With DFT-HSE06, we obtain for barium diselenide (C2/c) a calculated band gap of 1.64 eV. Calculations on the NaZr₂N₃(01-13) surface (P-3m1) with DFT-r2SCAN yield a surface energy of 1.27 J/m2. With DFT-r2SCAN, we obtain for the (001) surface of HfZnGaAl (Pmmm) a surface energy of 1.73 J/m2. With DFT-r2SCAN, we obtain for MgAl2SnN4 (P-421c) a cohesive energy of 4.89 eV/atom. With DFT-r2SCAN, we obtain for Na₂Th₈(CN₂)₅N₈ (R-3m) a density of 6.90 g/cm³, an energy above competing phases of 4 meV/atom and a cohesive energy of 6.59 eV/atom. With DFT-HSE06, we obtain for Cr₃(BO₃)₂ (Pnnm) an energy of formation of -2.15 eV/atom. Calculations on CrMnFe₁₄Co₆Al₂ (Pmm2) with DFT-r2SCAN yield an energy of formation of -0.14 eV/atom. With HSEsol, we obtain for Cu₃Mg₈SbO₁₂ (P-31m) a volume of 11.7 Å³/atom. With the study of doping limits (r²SCAN+rVV10, against HSE06's band edges), we obtain for indium(II) selenide (R-3m) a p-type doping limit above the valence-band top of 0.05 eV. Calculations on PbIn₁₅O₂₄ (P1) (spin-unpolarized) with DFT-HSE06 yield a calculated band gap of 1.13 eV. With DFT-r2SCAN, we obtain for barium aluminum tantalate (Fm-3m) a hole self-trapping energy of 0.31 eV and a depth of the self-trapped hole's level of 1.20 eV. With r²SCAN+rVV10, we obtain for Cu₂SnSeS₂ (Cmc2₁) a density of 5.19 g/cm³, an energy above competing phases of 34 meV/atom, a cohesive energy of 3.80 eV/atom and a states at Fermi level of 0.00 per eV per atom. Calculations on LuTe3 (P-1) with r²SCAN+rVV10 yield a shear modulus of 13 GPa and a Young's modulus of 35 GPa. Calculations on MgNiPt₄Zn₄ (Pm) with DFT-r2SCAN yield a volume of 14.0 Å³/atom. With r²SCAN+U, we obtain for a neutral vacant oxygen site in MgCo₃Al₈O₁₆ (P-4m2) a change of the net moment by a vacancy of 0.00 μB. With DFT-HSE06, we obtain for SnMoO₄F₂ (P2₁/m) a calculated least direct gap of 4.48 eV and a calculated band gap with spin-orbit coupling of 4.32 eV.